Computed values

When ordered Hf0.8Zr0.2Se2 (space group P-3m1) (+2.4% biaxial strain in the (0001) plane, other dimensions held) is calculated with HSE06@PBE, the calculated band gap is 1.14 eV.

We ran PBEsol on face-centered cubic Ni (spins alternating (111) planes) (remark: doubtful) and found that its density of states within about 0.4 eV of the Fermi level is 2.079 states/eV per atom.